{"compound": "Mg4GeTe3S2", "space_group": "Cm", "method": "GGA-PBEsol", "harmonic mean of the directional hole effective masses [m_0]": 0.165}